{"formula": "NiSi", "sg": "Pnma", "case": "Ga on Ni's site", "xc": "RPBE", "remark": "not checked against measurements", "ΔEf relative to the most stable Ga site (Ni-rich limit set by E_f = 0 for a native defect) [eV]": 3.47, "ΔEf relative to the most stable Ga site (Si-rich limit set by E_f = 0 for a native defect) [eV]": 0.00, "formation energy above that of the most favorable Ga site, for chemical potentials at the middle of their allowed range [eV]": 1.60}